Computed values

Na3Li3Sb2F12 [#230] by r2SCAN, calibrated => δIS(¹²¹Sb) -12.53 mm/s